* Be₂Cu₃F₁₃ [#148]: r²SCAN density ρ 3.57 g/cm3, energy relative to the most stable decomposition products 18 meV atom⁻¹, cohesive energy Ec 3.96 eV atom⁻¹
* RaSbI [#62]: vdW-DF3-opt2 density ρ 6.56 g/cm3, energy relative to the most stable decomposition products 7 meV atom⁻¹
* OsULiO₆ [#149]: r²SCAN density ρ 8.57 g/cm3, energy relative to the most stable decomposition products 35 meV atom⁻¹, cohesive energy Ec 5.84 eV atom⁻¹
* AcNaO₂ [#62]: r²SCAN density ρ 6.63 g/cm3, energy relative to the most stable decomposition products 21 meV atom⁻¹, cohesive energy Ec 5.35 eV atom⁻¹
* V4FeOsSi2 [Pm], no spin: r²SCAN density ρ 8.50 g/cm3, cohesive energy Ec 5.57 eV atom⁻¹, Fermi-level density of states 0.60 per eV per atom
* Be₂MgO₃ [#36]: r²SCAN density ρ 3.06 g/cm3, energy relative to the most stable decomposition products 56 meV atom⁻¹, cohesive energy Ec 5.89 eV atom⁻¹
* Zr₃Sb [#223]: PBE density ρ 7.40 g/cm3, cohesive energy Ec 5.74 eV atom⁻¹, Fermi-level density of states 1.43 per eV per atom
* FeNaGe₂O₆ [#15]: r2SCAN+U density ρ 4.51 g/cm3
* CaO2 [C2/c]: r²SCAN density ρ 3.15 g/cm3, energy relative to the most stable decomposition products -2 meV atom⁻¹, cohesive energy Ec 4.75 eV atom⁻¹ [expt.: CaO2 (I4/mmm): density 3.23 g/cm³]
* NaK₅O₂Br₂ [#38]: r2SCAN+rVV10 density ρ 2.64 g/cm3, energy relative to the most stable decomposition products 13 meV atom⁻¹, cohesive energy Ec 2.98 eV atom⁻¹
* Ni3Sn-type CdMg₃: r²SCAN density ρ 3.60 g/cm3, energy relative to the most stable decomposition products -8 meV atom⁻¹, cohesive energy Ec 1.63 eV atom⁻¹, Fermi-level density of states 0.28 per eV per atom
* CuRb₃O₂ [#136]: r2SCAN+rVV10 density ρ 4.18 g/cm3, energy relative to the most stable decomposition products 8 meV atom⁻¹, cohesive energy Ec 3.22 eV atom⁻¹